α-Al₂O₃ [No. 167], Cuᵢ–Ca_Al complex, charge -1, spin 1/2, about C3 symmetry, nucleus: Al with 3 O at 1.78 Å and 1 Cu at 2.14 Å, with the most spin by DD-PBE0 on HSE06 geometries (remark: this charge is never the stable one; the isotropic part lacks core polarization) => isotropic ²⁷Al HFCC 1255 MHz, axial part b of the aluminum-27 hyperfine interaction (A∥ = A_iso + 2b) 38.8 MHz
wurtzite AlN [P63mc], Zn on Al's site, charge 0, spin 1/2, about C3v symmetry, nucleus: Al with 4 N at 1.87 to 1.90 Å, 1.9 Å from the atom with the most spin, mean of 3 alike by HSE06 (remark: the isotropic part lacks core polarization) => isotropic ²⁷Al HFCC -23.8 MHz, axial part b of the aluminum-27 hyperfine interaction (A∥ = A_iso + 2b) 1.01 MHz